Pd2GaSi (space group P21), (100) surface
functional: r²SCAN
γ_surf: 0.91 J/m²

orthorhombic AlCNSi (space group Pmn2_1), (100) slab
functional: r²SCAN
γ_surf: 2.59 J/m²

trigonal Al2NTi2 (space group P-3m1), (01-12) slab
functional: r²SCAN
γ_surf: 1.30 J/m²

orthorhombic AuO4Sn (space group Cmmm), (010) slab
functional: r²SCAN
γ_surf: 0.69 J/m²

tetragonal Nb2Re (space group I4/mmm), (103) slab
functional: r²SCAN
γ_surf: 2.81 J/m²

orthorhombic Ni4SiSm (space group Cmmm), (201) slab, non-spin-polarized
functional: r²SCAN
γ_surf: 1.96 J/m²

trigonal Li2N2Ti (space group P-3m1), (0001) slab
functional: r²SCAN
γ_surf: 0.37 J/m²

tetragonal Au2Y (space group I4/mmm), (110) slab
functional: r2SCAN+rVV10
γ_surf: 1.24 J/m²

monoclinic MgO6Sr2Te (space group C2/m), (10-1) slab
functional: r²SCAN
γ_surf: 1.42 J/m²

Bi2S3 (space group P21/c), (010) surface
functional: r2SCAN+rVV10
γ_surf: 0.24 J/m²

chalcopyrite As2BeSi, (101) slab
functional: r2SCAN+rVV10
γ_surf: 1.22 J/m²

hexagonal BHf2N (space group P6_3/mmc), (10-18) slab
functional: r²SCAN
γ_surf: 2.45 J/m²

rhombohedral GeISbTe2 (space group R-3m), (0001) slab
functional: r²SCAN
γ_surf: 0.03 J/m²

orthorhombic AgAl2F7 (space group Imma), (211) slab
functional: r²SCAN
remark: may be polar
γ_surf: 0.73 J/m²

hexagonal Bi3Sr5 (space group P6_3/mcm), (0001) slab
functional: r2SCAN+rVV10
γ_surf: 0.56 J/m²

BaSr11Fe8O24 (space group Cm), (001) surface
functional: r2SCAN+U
γ_surf: 0.69 J/m²